- Zn3Hg4STe6 [No. 160]: PET-OMAD-S (machine-learned potential) formation energy per atom -0.2 eV atom⁻¹